Simulation summary

Si (Fd3̄m), Si-site Mg impurity at the Frank partial bounding an extrinsic stacking fault, Burgers vector 1/3⟨111⟩, line along ⟨110⟩, fault plane (111), core structure: 5/7 ring, with every atom fourfold, one defect per 15.4 Å of line by dielectric-dependent r2SCAN hybrid on r2SCAN geometries (remark: the same calculation in r2SCAN missed its lab check) -> Eb to the dislocation (Eb > 0 attractive), EF at midgap, q_core = 0, q_bulk = -1 2.63 eV